- RbKPtCl6 (F-43m): DFT-PBE (remark: doubtful: it includes the strain energy of another functional's geometry) ΔH_f -1.3 eV per atom
- RbFeCl3 (P63/mmc), (10-10) surface, 12.2 Å film: DFT-r2SCAN valence band maximum below the vacuum level 3.8 eV
- Mg₄HfTiO₈ (C2/m, no. 12), neutral antisite titanium on the magnesium sublattice (4-fold site), 28-atom cell, μ_i = μ_i(pure element): SevenNet-l3i5 (machine-learned potential) defect formation enthalpy ΔH_f 1.1 eV
- Ga2Al3As2Sb2P (Cm): PET-OMAD-S (machine-learned potential) modulus of rigidity (Hill average) 32.22 GPa, Young's modulus (Voigt–Reuss–Hill average) 81.99 GPa, maximum zone-centre vibrational frequency of the computational cell 411.4 cm⁻¹, ΔE_mix vs. Cm Ga₂Al₃As₂Sb₃ and Cm Ga₂Al₃As₂P₃ 20.48 meV/atom
- MgZn₃S₂Se₂ (Fmm2, no. 42): DFT-PBEsol ΔE_mix vs. P-4m2 Zn₂SSe and P-4m2 Mg₂SSe 9.043 meV/atom
- marcasite FeTe2 (Pnnm), (010) surface, 6.2 Å film: DFT-PBEsol (remark: doubtful) work function 4.8 eV
- InGaP₂ (11-20) (P3m1, no. 156), 6.1 Å thick: HSE06@PBE valence band maximum below the vacuum level 5.9 eV
- In₂AuSb₃ (010) (Imm2, no. 44), 14.0 Å thick: DFT-PBEsol average DOS within approximately ±0.2 eV of the Fermi level 0.395 states/eV per atom
- TlGaGe₂Te₂ (R3m, no. 160): DFT (LDA) atomic volume 29 Å^3/atom
- Ga₄AlP₅ (Imm2, no. 44): DFT-PBE a 3.895 Å, cell parameter along the b axis 19.47 Å, lattice constant c 5.505 Å
- InAlO3 (P63/mmc), (10-10) surface, 11.3 Å film: DFT-PBEsol mean nearest-neighbor separation 1.912 Å, film thickness t from the outermost nuclear positions 10.53 Å, shortest interatomic distance 1.749 Å
- Pt₃S₂Se₄ (P3m1, no. 156): DFT-r2SCAN average DOS within approximately ±0.4 eV of the Fermi level 0.136 states/eV per atom
- InAlB2P4 (R3m), neutral P vacancy (next to 1 Al and 3 B), 32-atom cell, from the pure elements: DFT (LDA) (remark: doubtful: it includes the strain energy of another functional's geometry) defect formation enthalpy ΔH_f 3.3 eV
- Fe₂P₂S₃Se₃ (Cm, no. 8), sheet, 1 monolayer: rVV10 total magnetic moment per atom 0.8 μB/atom
- Co₂PtPd (Pmmm, no. 47): DFT-PBE total magnetic moment per atom 1.1 μB/atom
- chalcopyrite CuGaSe₂: DFT (LDA) (remark: doubtful: it includes the strain energy of another functional's geometry) ΔH_f -0.4 eV per atom [observed: formation enthalpy = -316.6 kJ/mol]
- SnSi₂ (I4/mmm, no. 139): DFT-PBEsol average DOS within approximately ±0.2 eV of the Fermi level 0.456 states/eV per atom, mean carrier speed at the Fermi energy 12.46 10⁵ m/s
- Sc₃AlN₄ (Pm-3m, no. 221): DFT-r2SCAN (remark: doubtful: it includes the strain energy of another functional's geometry) ΔE_mix vs. Fm-3m ScN and Fm-3m AlN 135.3 meV/atom
- B₆P₅N (P31m, no. 157): GFN1-xTB (tight binding) direction-averaged hole mass m_h (harmonic mean) 0.369 mₑ, modulus of rigidity (Hill average) 155.9 GPa, Young's modulus (Voigt–Reuss–Hill average) 365.9 GPa, maximum zone-centre vibrational frequency of the computational cell 842.7 cm⁻¹, ΔE_mix vs. P63mc BN and P63mc BP 139.8 meV/atom, Poisson's ratio ν_H in the Hill approximation 0.173
- β-FeB (010), 8.8 Å thick: DFT-PBEsol work function 5.0 eV [observed: FeB (Pnma): work function = 3.6 eV]
- TaW3 (R-3m): DFT-PBE ΔH_f -0.1 eV per atom
- PbO-type FeTe: DFT (LDA) average DOS within approximately ±0.4 eV of the Fermi level 0.628 states/eV per atom, spin polarization P close to the Fermi level 25.88 %, highest spin moment of any atom 2.463 μB [observed: ordered moment = 2 μB (for Fe, approximate value, slight excess Fe, neutron diffraction)]
- BaPbNb₂O₆ (P4/mmm, no. 123), neutral oxygen vacancy (2-fold site), 40-atom cell, μ_i = μ_i(pure element): DFT-PBE (remark: doubtful: it includes the strain energy of another functional's geometry) defect formation enthalpy ΔH_f 4.3 eV
- LaThZn (Ima2, no. 46): PET-MAD-S 1.6 (machine-learned potential) (remark: doubtful: it relaxed to a cell whose proportions differ from the given one's by over 8%) ΔH_f -0.2 eV per atom
- GeSi₅ (Imm2, no. 44), neutral silicon vacancy (next to 4 Si), Si-rich case, periodic cell with 30 atoms: rev-vdW-DF2 (remark: doubtful: it includes the strain energy of another functional's geometry) defect formation enthalpy ΔH_f 3.3 eV
- GeSb2Te4 (R3m), Bi substituting for Sb (site 2 of 2), 1 in 8: r²SCAN+rVV10 a 4.257 Å, lattice constant c 42.07 Å, mean dopant–neighbour distance over the 6 closest atoms 3.125 Å, relative variation of the volume per atom 0.633 %
- ScGaIn₂O₆ (R3, no. 146): DFT-r2SCAN atomic volume 12 Å^3/atom
- Si₅C₃Ge₂ (C2, no. 5): DFT-PBEsol modulus of rigidity (Hill average) 106.3 GPa, Young's modulus (Voigt–Reuss–Hill average) 256.1 GPa, Poisson's ratio ν_H in the Hill approximation 0.204, H_V (empirical estimate) 16.06 GPa, v_L (polycrystal) 8.627 km/s
- MgZnW₂O₈ (P2, no. 3), tantalum incorporated on the tungsten sublattice (site 2 of 2), 1 out of 4: DFT-PBE a 4.740 Å, cell parameter along the b axis 5.803 Å, lattice constant c 5.006 Å, mean dopant–neighbour distance over the 6 closest atoms 2.023 Å, relative variation of the volume per atom 0.912 %
- CuAlTe₂ (110) (I-42d, no. 122), 8.6 Å thick: PET-OMat-S (machine-learned potential) surface formation energy 0.3 J/m2
- GeSi₅N₈ (Pm, no. 6), gallium incorporated on the silicon sublattice (site 3 of 5), 1 out of 10: DFT-PBEsol a 7.720 Å, cell parameter along the b axis 2.952 Å, lattice constant c 7.785 Å, mean dopant–neighbour distance over the 4 closest atoms 1.879 Å, relative variation of the volume per atom 2.206 %
- CoNiGeSi (110) (P4mm, no. 99), 8.9 Å thick: PET-OMat-S (machine-learned potential) surface formation energy 0.9 J/m2